Relaxed structures from a DFT study of these cases:
- solid Ru(C10H18N2P)(C5Me5) (C10H18N2P has SMILES CC(C)(C)c1n[n-]c(C(C)(C)C)p1); molecular crystal
- gaseous Ru(C10H18N2P)(C5Me5) (C10H18N2P has SMILES CC(C)(C)c1n[n-]c(C(C)(C)C)p1)

They can include metastable forms, forms that only their symmetry keeps from distorting, and reference structures, such as a clean host or a free molecule. Many lattices were held, and may come from another functional.

The crystal (RuC20PH33N2), relaxed in rev-vdW-DF2 with the lattice free:
{"group": "C2/c", "cell": {"a": 18.926, "b": 8.565, "c": 25.809, "beta": 97.81}, "sites": [["C", "8f", 0.0382, 0.4968, 0.3256], ["C", "8f", 0.0414, 0.3777, 0.4155], ["C", "8f", 0.0557, 0.3334, 0.9057], ["C", "8f", 0.0719, 0.4944, 0.8832], ["C", "8f", 0.0851, 0.0712, 0.3122], ["C", "8f", 0.09, 0.0007, 0.6086], ["C", "8f", 0.118, 0.1204, 0.525], ["C", "8f", 0.1326, 0.1677, 0.0398], ["C", "8f", 0.1397, 0.0057, 0.0663], ["C", "8f", 0.1459, 0.4471, 0.624], ["C", "8f", 0.1526, 0.4915, 0.3884], ["C", "8f", 0.1622, 0.1158, 0.3187], ["C", "8f", 0.1655, 0.2774, 0.2322], ["C", "8f", 0.1702, 0.2415, 0.7309], ["C", "8f", 0.1983, 0.2007, 0.2817], ["C", "8f", 0.2029, 0.0441, 0.9039], ["C", "8f", 0.2154, 0.3945, 0.6529], ["C", "8f", 0.2157, 0.0589, 0.3594], ["C", "8f", 0.2177, 0.0108, 0.5892], ["C", "8f", 0.226, 0.3066, 0.7011], ["H", "8f", 0.0019, 0.3198, 0.5931], ["H", "8f", 0.0171, 0.3863, 0.0885], ["H", "8f", 0.0204, 0.4965, 0.6774], ["H", "8f", 0.034, 0.0064, 0.09], ["H", "8f", 0.0516, 0.1523, 0.2865], ["H", "8f", 0.0525, 0.3868, 0.3077], ["H", "8f", 0.0557, 0.2607, 0.4027], ["H", "8f", 0.057, 0.4068, 0.8028], ["H", "8f", 0.0622, 0.3892, 0.4574], ["H", "8f", 0.0627, 0.1002, 0.5064], ["H", "8f", 0.0639, 0.0659, 0.3498], ["H", "8f", 0.0734, 0.2388, 0.8816], ["H", "8f", 0.0766, 0.189, 0.0232], ["H", "8f", 0.0782, 0.0462, 0.7942], ["H", "8f", 0.0833, 0.3203, 0.9458], ["H", "8f", 0.0971, 0.1104, 0.6309], ["H", "8f", 0.1002, 0.0964, 0.1365], ["H", "8f", 0.1025, 0.3671, 0.63], ["H", "8f", 0.1075, 0.292, 0.2308], ["H", "8f", 0.1173, 0.2393, 0.707], ["H", "8f", 0.1209, 0.2376, 0.5426], ["H", "8f", 0.1319, 0.4363, 0.1378], ["H", "8f", 0.148, 0.4562, 0.5817], ["H", "8f", 0.1494, 0.2603, 0.0684], ["H", "8f", 0.1498, 0.0242, 0.9154], ["H", "8f", 0.1527, 0.12, 0.494], ["H", "8f", 0.166, 0.1755, 0.008], ["H", "8f", 0.1666, 0.3129, 0.7661], ["H", "8f", 0.1764, 0.2069, 0.1982], ["H", "8f", 0.1836, 0.1213, 0.744], ["H", "8f", 0.1891, 0.3937, 0.2282], ["H", "8f", 0.2062, 0.1682, 0.8927], ["H", "8f", 0.2427, 0.0235, 0.9386], ["N", "8f", 0.1871, 0.4456, 0.8493], ["N", "8f", 0.2395, 0.0528, 0.138], ["P", "8f", 0.2109, 0.4222, 0.4444], ["Ru", "8f", 0.222, 0.3144, 0.3581]]}

A free molecule (20 C, 33 H, 2 N, 1 P and 1 Ru atoms), relaxed in rev-vdW-DF2:
57
pbc="F F F"
H -2.214 1.068 3.207
H -2.692 1.613 1.579
H -2.689 2.765 2.943
H -1.156 3.276 0.297
H 0.373 3.799 1.037
H -1.187 4.353 1.719
H -0.482 3.51 3.988
H 1.064 2.912 3.318
H -0.009 1.801 4.213
H 1.76 -4.358 1.206
H 0.477 -3.464 0.345
H 0.576 -3.393 2.123
H 3.661 -1.472 -0.254
H 2.346 -2.341 -1.074
H 3.561 -3.256 -0.141
H 3.701 -1.304 2.282
H 3.643 -3.089 2.373
H 2.439 -2.107 3.256
H -3.579 1.646 -2.186
H -2.603 2.626 -1.073
H -3.514 1.228 -0.461
H -0.365 2.701 -3.639
H 0.994 2.605 -2.491
H -0.577 3.226 -1.952
H -3.605 -1.806 -1.76
H -3.446 -1.03 -0.165
H -2.532 -2.506 -0.523
H 2.091 -1.095 -3.005
H 2.191 0.674 -2.945
H 1.395 -0.125 -4.324
H -0.685 -3.338 -1.56
H 0.816 -2.893 -2.4
H -0.711 -2.981 -3.299
N 1.177 1.359 0.848
N 1.893 0.213 0.568
P -0.226 -0.625 1.985
C -2.161 1.908 2.496
C -0.663 3.504 1.253
C 0.013 2.649 3.51
C 1.171 -3.426 1.196
C 2.973 -2.325 -0.172
C 3.029 -2.174 2.329
C -2.914 1.598 -1.304
C -0.093 2.476 -2.592
C -2.892 -1.56 -0.952
C 1.545 -0.169 -3.23
C -0.26 -2.685 -2.334
C -0.706 2.288 2.19
C 2.106 -2.214 1.09
C 0.046 1.106 1.603
C 1.311 -0.92 1.108
C -1.751 0.703 -1.594
C -0.511 1.087 -2.224
C -1.76 -0.733 -1.476
C 0.234 -0.114 -2.514
C -0.546 -1.242 -2.063
Ru -0.058 0.051 -0.354

A free molecule (20 C, 33 H, 2 N, 1 P and 1 Ru atoms), relaxed in rev-vdW-DF2:
57
pbc="F F F"
H 0.475 4.001 0.161
H -0.549 3.274 -1.102
H 0.621 4.554 -1.526
H 1.698 3.119 -3.268
H 0.562 1.784 -2.933
H 2.312 1.486 -2.865
H 3.129 4.08 -1.422
H 3.707 2.448 -0.976
H 2.953 3.495 0.257
H -0.766 -0.93 3.306
H 0.321 0.28 4.032
H 0.325 -1.394 4.641
H 1.335 -3.256 3.301
H 2.007 -2.95 1.67
H 0.251 -2.886 1.933
H 3.514 -1.14 2.635
H 2.849 -1.486 4.258
H 2.818 0.181 3.613
H -2.666 -1.425 2.197
H -1.841 -2.913 1.685
H -3.498 -2.583 1.141
H -4.333 0.689 0.286
H -3.037 1.91 0.296
H -3.137 0.719 1.606
H -1.376 -4.039 -1.556
H -0.568 -3.8 0.011
H 0.283 -3.395 -1.491
H -3.205 1.147 -2.956
H -1.492 1.526 -3.224
H -2.361 2.257 -1.857
H 0.393 -1.851 -3.227
H -0.207 -0.28 -3.789
H -1.195 -1.741 -4.025
N 1.861 0.19 -0.679
N 1.807 -0.771 0.311
P 0.676 1.405 1.4
C 0.454 3.67 -0.89
C 1.528 2.224 -2.648
C 2.917 3.194 -0.802
C 0.236 -0.776 3.733
C 1.226 -2.655 2.384
C 2.714 -0.883 3.346
C -2.52 -2.115 1.355
C -3.267 0.86 0.523
C -0.697 -3.374 -0.993
C -2.243 1.337 -2.446
C -0.509 -1.23 -3.326
C 1.532 2.612 -1.163
C 1.327 -1.162 2.725
C 1.33 1.4 -0.271
C 1.236 -0.298 1.478
C -2.018 -1.406 0.138
C -2.395 -0.072 -0.258
C -1.248 -1.984 -0.938
C -1.889 0.165 -1.586
C -1.166 -1.012 -2
Ru -0.214 -0.202 -0.207
